Calculated properties

tetragonal GeHfO<sub>4</sub>(100) slab [#113], 9.2 Å thick film by HSE06 => electron affinity 3.60 eV